First-principles data

tetragonal TiCoNiAl (P4_222, No. 93); MVS; electronic DOS in a window of about ±0.4 eV centered on the Fermi energy 0.780 states/eV per atom
triclinic C10H10AgN2S8 (P-1, No. 2); rVV10; electronic DOS in a window of about ±0.4 eV centered on the Fermi energy 0.180 states/eV per atom
orthorhombic BaAu2VSe4 (I222, No. 23), spins ferromagnetic; DFT (r2SCAN); electronic DOS in a window of about ±0.4 eV centered on the Fermi energy 0.261 states/eV per atom; spin polarisation of the electronic states near the Fermi level 83.97 %; maximum local spin moment 1.227 Bohr magnetons
Nb5Si3 (I4/mcm), at 4 GPa; r2SCAN+D3(BJ)-ATM; electronic DOS in a window of about ±0.4 eV centered on the Fermi energy 0.384 states/eV per atom
monoclinic HfCrNb2C4 (C2/m, No. 12), spins alternating (001) planes; DFT-PBEsol; electronic DOS in a window of about ±0.4 eV centered on the Fermi energy 0.445 states/eV per atom; maximum local spin moment 1.698 Bohr magnetons; total energy with respect to the ferromagnetically initialized calculation 49.06 meV per Cr atom
trigonal ordered ZrS1.25Se0.5Te0.25 (P3m1, No. 156), at 4 GPa; SCAN (remark: doubtful: the average over energy may be far from the value at the Fermi level itself, and can even change the other way); electronic DOS in a window of about ±0.4 eV centered on the Fermi energy 0.384 states/eV per atom
FeRuGa (P21/m); hybrid DFT (HSE06); electronic DOS in a window of about ±0.4 eV centered on the Fermi energy 0.452 states/eV per atom; spin polarisation of the electronic states near the Fermi level -22.95 %; maximum local spin moment 3.162 Bohr magnetons
trigonal Cu5Pt7 (P3m1, No. 156); DFT-PBEsol; electronic DOS in a window of about ±0.4 eV centered on the Fermi energy 0.806 states/eV per atom
WCo4NiSi9 (R3m), -3.6% uniaxial strain along [1-100]; WC; electronic DOS in a window of about ±0.4 eV centered on the Fermi energy 0.340 states/eV per atom
LaCoNb2O7Br (P4/mmm), +0.75% biaxial strain in the (001) plane; DFT (r2SCAN); electronic DOS in a window of about ±0.4 eV centered on the Fermi energy 0.242 states/eV per atom; spin polarisation of the electronic states near the Fermi level -95.65 %; maximum local spin moment 2.639 Bohr magnetons; strain energy 0.981 meV/atom; mean biaxial stress (tension positive) 1.592 GPa
trigonal Hf3NiCo2 (P-3m1, No. 164); DFT (r2SCAN); electronic DOS in a window of about ±0.4 eV centered on the Fermi energy 0.632 states/eV per atom; spin polarisation of the electronic states near the Fermi level 12.34 %; maximum local spin moment 1.309 Bohr magnetons
tetragonal Y4IrNi3 (I4/mmm, No. 139); mBEEF; electronic DOS in a window of about ±0.4 eV centered on the Fermi energy 0.606 states/eV per atom